First-principles data

| Compound | Symmetry | Method | Average volume per atom [Å³/atom] |
|---|---|---|---|
| AlBP₂ | P4̄m2, No. 115 | r2SCAN | 15.9 |